First-principles data

Crystal; Space group; System; Theory; Remark; Result
YLuCr2O8; I-4m2; no spin; WC; -; density of states within about 0.4 eV of the Fermi energy 0.767 states/eV per atom
HfWSi2C4; P3m1; P3m1 order with 20% unlike pairs; HSE06; -; density of states within about 0.4 eV of the Fermi energy 0.255 states/eV per atom
Zr3Ti3C2N4; Pmm2; -1.2% uniaxial strain along [010]; OFR2; -; density of states within about 0.4 eV of the Fermi energy 0.335 states/eV per atom
Sn3Si3C8; R3m; at 6 GPa; GAM; -; density of states within about 0.4 eV of the Fermi energy 0.035 states/eV per atom
Mn5Ga2Ge; I-4m2; -1% biaxial strain in the (001) plane; r2SCAN; not the ground state; "density of states within about 0.4 eV of the Fermi energy 0.679 states/eV per atom; largest local magnetic moment (spin contribution) 3.843 μB; energy difference ΔE with respect to the unstrained lattice 1.067 meV atom⁻¹; average of the two in-plane principal stresses (tension taken as positive) -1.257 GPa"
Mg2HgSe3; C2/m; -; LDA; -; density of states within about 0.4 eV of the Fermi energy 0.217 states/eV per atom
Mo2NbSnS8; Amm2; -0.8% uniaxial strain along [001]; r2SCAN; -; density of states within about 0.4 eV of the Fermi energy 0.369 states/eV per atom
ordered Mn3Al0.5Ga0.5; P-4m2; on the lattice of V6AlGa; PBEsol; doubtful; "density of states within about 0.4 eV of the Fermi energy 1.364 states/eV per atom; degree of spin polarisation around EF 2.37 %; largest local magnetic moment (spin contribution) 2.545 μB"
Ti8C2N3; C2/m; -; HSE06; -; density of states within about 0.4 eV of the Fermi energy 0.376 states/eV per atom
Mg2GdPt9; R-3m; -; HSE06; -; "density of states within about 0.4 eV of the Fermi energy 0.484 states/eV per atom; degree of spin polarisation around EF 0.96 %; largest local magnetic moment (spin contribution) 6.889 μB"
NbTi2SnS8; P3m1; -; LDA; -; density of states within about 0.4 eV of the Fermi energy 0.334 states/eV per atom
Cu2CoGaSe4; Fmm2; spins up-up-down; AM05; -; "density of states within about 0.4 eV of the Fermi energy 0.592 states/eV per atom; degree of spin polarisation around EF -3.91 %; largest local magnetic moment (spin contribution) 1.986 μB; relative energy vs. the run started with all spins parallel -15.29 meV per Co atom"
W5MoN6; P3m1; +2% biaxial strain in the (0001) plane, other dimensions held; r2SCAN+SOC; -; density of states within about 0.4 eV of the Fermi energy 0.675 states/eV per atom
TaNb2WC4; R-3m; R-3m order with 20% unlike pairs; PBEsol; -; "density of states within about 0.4 eV of the Fermi energy 0.372 states/eV per atom; highest phonon frequency at q = 0 for the cell used in the calculation 681.8 1/cm; total energy with respect to the R3m configuration with 20% unlike-atom pairs 2.532 meV atom⁻¹"
Co2PtPd; P4/mmm; no spin; PBEsol; -; density of states within about 0.4 eV of the Fermi energy 2.197 states/eV per atom
ordered Cr2FeAl0.5Ga0.5; Pmmn; -; LDA; -; density of states within about 0.4 eV of the Fermi energy 0.850 states/eV per atom